DFT results

Within PBEsol, a neutral Hg-site vacancy in AgHgF6 [P-1] (32-atom supercell) is found to have a density of states N(E) averaged over approximately E_F ± 0.4 eV of 0.482 states/eV per atom.

A neutral Ca-site vacancy in Ca2MgAu [P4/mmm] (32-atom simulation cell, with respect to the elemental phases) was studied in r2SCAN, where its defect formation enthalpy ΔH_f equals 1.50 eV.